According to DFT (PBEsol), Al3Co4Si in P4/mmm, No. 123 has a transverse acoustic velocity v_T in polycrystalline form of 4.077 km/s and a Debye temperature Θ_D from the average sound velocity of 606.8 K.
According to SevenNet-l3i5 (machine-learned potential), Ba4PdPt3Te4 in C2 has a transverse acoustic velocity v_T in polycrystalline form of 1.594 km/s and a Debye temperature Θ_D from the average sound velocity of 171.5 K.
According to DFT (r2SCAN), YHgOSe in C2, No. 5 (remark: doubtful) has a transverse acoustic velocity v_T in polycrystalline form of 1.746 km/s and a Debye temperature Θ_D from the average sound velocity of 207.6 K.
At the DFT (PBEsol) level, PtRhWV in Pmmm, No. 47 shows a transverse acoustic velocity v_T in polycrystalline form of 3.245 km/s and a Debye temperature Θ_D from the average sound velocity of 445.0 K.
According to DFT (PBEsol), AlGaInAs3 in Cc, No. 9 has a transverse acoustic velocity v_T in polycrystalline form of 2.683 km/s, a Debye temperature Θ_D from the average sound velocity of 306.5 K and a hole conductivity effective mass (directional harmonic mean) of 0.106 m₀.
According to DFT (PBEsol), LaCuSnS3 in Ama2 has a transverse acoustic velocity v_T in polycrystalline form of 1.812 km/s and a Debye temperature Θ_D from the average sound velocity of 212.6 K.
According to hybrid DFT (HSE06), TiHfAl4O10 in Amm2, No. 38 has a transverse acoustic velocity v_T in polycrystalline form of 4.354 km/s and a Debye temperature Θ_D from the average sound velocity of 659.1 K.
At the DFT (PBEsol) level, SnHgCu2S2Te2 in C2, No. 5 shows a transverse acoustic velocity v_T in polycrystalline form of 1.836 km/s and a Debye temperature Θ_D from the average sound velocity of 210.4 K.
At the DFT (PBEsol) level, RhAsTe in Pca21 shows a transverse acoustic velocity v_T in polycrystalline form of 3.042 km/s and a Debye temperature Θ_D from the average sound velocity of 374.1 K.
According to DFT (PBEsol), Ba2MgSb2 in Cmc21 has a transverse acoustic velocity v_T in polycrystalline form of 1.915 km/s and a Debye temperature Θ_D from the average sound velocity of 190.1 K.
According to DFT (PBEsol), RhPbF6 in R-3, No. 148 has a transverse acoustic velocity v_T in polycrystalline form of 1.321 km/s and a Debye temperature Θ_D from the average sound velocity of 173.4 K.
At the SOGGA level, Bi2CsF7 in Cmmm, No. 65 shows a transverse acoustic velocity v_T in polycrystalline form of 1.748 km/s and a Debye temperature Θ_D from the average sound velocity of 217.4 K.
According to PET-OMAD-S (machine-learned potential), Ga3Mo3Nb3TiSc2 in Cmm2, No. 35 has a transverse acoustic velocity v_T in polycrystalline form of 2.772 km/s and a Debye temperature Θ_D from the average sound velocity of 361.9 K.
According to DFT (PBEsol), SnSc2Se2S2 in Cm, No. 8 has a transverse acoustic velocity v_T in polycrystalline form of 2.471 km/s and a Debye temperature Θ_D from the average sound velocity of 284.0 K.
At the DFT (PBEsol) level, Sn3Rh2IrMn3Ti3 in Imm2, No. 44 shows a transverse acoustic velocity v_T in polycrystalline form of 3.104 km/s and a Debye temperature Θ_D from the average sound velocity of 423.2 K.
According to DFT (PBEsol), InAgAu2Co in P3m1, No. 156 has a transverse acoustic velocity v_T in polycrystalline form of 1.392 km/s and a Debye temperature Θ_D from the average sound velocity of 179.4 K.
According to PET-OMat-S (machine-learned potential), V5FeRu2 in Cmmm has a transverse acoustic velocity v_T in polycrystalline form of 3.488 km/s and a Debye temperature Θ_D from the average sound velocity of 492.2 K.
According to DFT (PBEsol), Pd2Ca2Si in Immm, No. 71 has a transverse acoustic velocity v_T in polycrystalline form of 2.594 km/s and a Debye temperature Θ_D from the average sound velocity of 316.4 K.
At the PET-MAD-S 1.6 (machine-learned potential) level, C4Nb5Mo3 in Cm shows a transverse acoustic velocity v_T in polycrystalline form of 3.405 km/s and a Debye temperature Θ_D from the average sound velocity of 476.7 K.
According to DFT (PBEsol), AuPbSnBr7 in P1, No. 1 has a transverse acoustic velocity v_T in polycrystalline form of 1.171 km/s and a Debye temperature Θ_D from the average sound velocity of 123.4 K.
According to DFT (r2SCAN), Au2InAsSe4 in P1, No. 1 has a transverse acoustic velocity v_T in polycrystalline form of 1.057 km/s and a Debye temperature Θ_D from the average sound velocity of 114.9 K.
According to DFT (PBEsol), In2GaAl2As5 in I-4m2 has a transverse acoustic velocity v_T in polycrystalline form of 2.640 km/s and a Debye temperature Θ_D from the average sound velocity of 299.9 K.
At the PET-OMat-S (machine-learned potential) level, CdZnMgSe3 in P2_1, No. 4 shows a transverse acoustic velocity v_T in polycrystalline form of 2.021 km/s and a Debye temperature Θ_D from the average sound velocity of 225.7 K.
At the MACE-MPA-0 (machine-learned potential) level, CdZn2Ir3Sr6 in Cm, No. 8 shows a transverse acoustic velocity v_T in polycrystalline form of 1.414 km/s and a Debye temperature Θ_D from the average sound velocity of 145.1 K.